DFT results

Within r2SCAN+rVV10//rev-vdW-DF2, the dissociation of Ru(CO)$_{5}$* into Ru(CO)$_{4}$* and CO* on the Ru(0001) surface precovered with CO at 7.5 nm⁻² (A = 1.59 nm²) (remark: the same calculation in rev-vdW-DF2 missed its lab check on clean surfaces' barriers; a ligand is bound by another atom than usual; an adsorbed state may be short-lived; the saddle has no imaginary mode on a rigid slab) is found to have an activation energy from the adsorbed reactant of 0.62 eV.
The reaction NH2(g) + H* → NH3(g) (abstraction by a radical) at a surface C atom on H-covered diamond(111) (0.88 nm² cell) was studied in transition-state theory on rev-vdW-DF2//r2SCAN+rVV10 (remark: r2SCAN+rVV10 missed its lab check on barriers), where its log10 r (r in s⁻¹ per free site), from the gas phase at 1 Torr and 700 °C equals 4.9, its log10 r (r in s⁻¹ per free site), from the gas phase at 1 Torr and 900 °C equals 4.8 and its log10 r (r in s⁻¹ per free site), from the gas phase at 1 Torr and 1100 °C equals 4.7.
the reaction 3 Ni(Me-amd)2(g) + SiHCl3(g) → Ni3Si(s) + 6 CH3NCCH2(g) + 6 HCN(g) + 8 H2(g) + 3 HCl(g) (Me-amd: N,N'-dimethylacetamidinate) was studied in optB88-vdW//rev-vdW-DF2 (remark: this method missed its lab check, putting depositions too far uphill), where its reaction energy (electronic) equals 18.86 eV, its free energy of reaction, ΔG$_{r}$, at 200 °C and a partial pressure of 1 bar for each gas equals 2.82 eV, its free energy of reaction, ΔG$_{r}$, at 300 °C and a partial pressure of 1 bar for each gas equals 0.06 eV and its free energy of reaction, ΔG$_{r}$, at 400 °C and a partial pressure of 1 bar for each gas equals -2.72 eV.
Within r2SCAN+rVV10//rev-vdW-DF2, the reaction Cu(dmap)2* → Cu(CH3N(CH2)CH2CH(CH3)O)(dmap)* + H* on Al/Cu-terminated θ-CuAl2(101) (dmap: 1-dimethylamino-2-propoxide) (remark: the same calculation in rev-vdW-DF2 missed its lab check; it probably has a faster way to split) is found to have a transition-state energy relative to the gas-phase reactant of -2.23 eV.
The band of the bend of OH bonded to Si (the lower in wavenumber of 2 such; one mode per cell) at the reacting site before the step O-Ru(EtCp)* + N2H4 → O-Ru(NHNH2)* + EtCpH (earlier: Ru(EtCp)(dmpd) binds at O-H and loses dmpd as Hdmpd; dmpd = 2,4-dimethylpentadienyl) on α-cristobalite SiO$_{2}$(101) surface with 4.9 single silanol groups per nm² (simulation cell of 1.6 nm²) was studied in r2SCAN+rVV10, where its weight of the assigned motion in the band equals 69 %.
Within rev-vdW-DF2//r2SCAN+rVV10, the etch step (*N)2SiF2 + HCl(g) → (*N)SiClF2 + *NH (HCl breaking the Si-N back bond; once the site has reacted with 1 HF) on NH$_{2}$/NH-terminated a-Si$_{3}$N$_{4}$ (4.3 NH$_{2}$ nm⁻², 4.3 NH nm⁻²) (fourfold-coordinated Si, initially 1.59/1.60 Å from its F neighbors and 1.71/1.73 Å from its N neighbors, 1.71 Å bond dissociates, 1.16 nm² simulation cell) (remark: r2SCAN+rVV10 missed its lab check on barriers; a higher saddle may lie on the way; its edge-sharing tetrahedra may be unusually reactive; one patch of a glass that a learned potential made; one site of one small amorphous model; the saddle covers only a later part of the step; the saddle covers only part of the step; the saddle may be that of another motion; the surface is metastable, as it has a lower form) is found to have a reverse activation energy of 0.78 eV.
Within hybrid DFT (HSE06), W on Hf's site next to a vacancy of Hf in HfZrO4 (Pc) (polar orthorhombic phase, Hf and Zr in alternate (001) planes, charge -3, spin 1/2, about C1 symmetry, nucleus: O with 1 W at 1.82 Å and 1 Zr at 2.13 Å, 1.82 Å from the atom with the most spin) is found to have an isotropic ¹⁷O HFCC of -0.79 MHz, an anisotropic ¹⁷O hyperfine coupling constant b (A∥ = a + 2b) of -13.0 MHz, a ¹⁷O quadrupole coupling constant of 3.23 MHz, a η of 0.22, an integrated spin magnetization in the atom's Voronoi volume of 0.066 electrons and a p contribution to the site's PAW-sphere spin magnetisation of 0.031 electrons.
A Ga atom (bonded to 4 O at 1.79 to 1.89 Å) in amorphous Ga-Zn oxide (Ga:Zn = 2:1) (defect-free, quenched sample 6) was studied in LAK on r2SCAN geometries (remark: such values missed their lab check; a learned potential made the glass; the sign means little, as η is near 1), where its ⁷¹Ga C_Q equals -14.5 MHz.
Si$_{3}$H$_{8}$(ads) → SiH$_{3}$SiH$_{2}$SiH$_{2}$(ads) + H(ads) on Mo$_{3}$Si(110) (Si termination, O precoverage 17.0 nm⁻²) (A = 1.35 nm²) was studied in harmonic transition-state theory on r2SCAN+rVV10//rev-vdW-DF2 (remark: the same calculation in rev-vdW-DF2 missed its lab check on clean surfaces' barriers; the layer has a lower arrangement that the search missed; the surface itself rearranges; counts from the reactant's rearranged layer; the top may be too high, as its layer is in a higher form than the reactant's; the search may have missed a lower arrangement of the layer; may include a further rebuilding of the surface; a lower path, on which other bonds change too, may exist), where its decadic logarithm of the reactive sticking coefficient at 300 °C in the absence of blocking by the layer equals -9.6.
Within optB88-vdW on rev-vdW-DF2 geometries, an ordered monolayer of the phosphonic acid C12H24F3O3P (R-PO(OH)2 → RPO3H* + H*, R = 12,12,12-trifluorododecyl, H* on a surface anion) on clean anatase TiO$_{2}$(101) surface (2.58 molecules per square nanometre, with 1 in the computational cell) (remark: not checked against measurements) is found to have a reaction energy per molecule relative to the uncoated surface and gas-phase molecules (negative = favorable) of -3.77 eV.
Within ωB97M-V with measured sublimation enthalpies, the reaction WH2Cp2(g) + 26 O3(g) → W(s) + 10 CO2(g) + 26 O2(g) + 6 H2O(g) (remark: this method missed its lab check) is found to have a Δ$_{r}$H(298 K) of -106.87 eV.
the first transition state in the aqueous cleavage of the B-O bond of B(OH)2-OSi(OH)3 (a cluster model of borosilicate glass) by acid hydrolysis with H3O⁺ (4 further explicit waters, etchant at 1 mol/L, associative path; at this point: B-O forms) was studied in B3LYP-D4/C-PCM, where its B-O bond distance (bond to the leaving group) equals 1.390 Å, its magnitude of the imaginary frequency ν‡ equals 207 cm^-1, its forming B–O bond distance equals 2.053 Å and its angle between the forming bond and the leaving-group bond equals 100 degrees.